Compound & Symmetry & Case & observed & Functional & Remark & Calculated VBM–CBM gap [eV] \\
\hline
Cr5B3 & I4/mcm & -1.5% biaxial strain parallel to (001) & unstrained Cr5B3 (I4/mcm): band gap 0 eV (metallic, no gap) & r²SCAN+rVV10 & - & 0.0 \\
Mo2PtS6 & P-3m1 & lattice parameters set to Zr2PtS6 values & - & revTPSS & - & 0.0 \\
dimanganese nitride & Pbcn & magnetic ordering: ferromagnetic & - & HSE06 hybrid DFT & - & 0.0 \\
Bi2O2Te & I4/mmm & - & - & r²SCAN+rVV10 & doubtful: the gap is so narrow that the bands may be crossed or inverted & 0.1 \\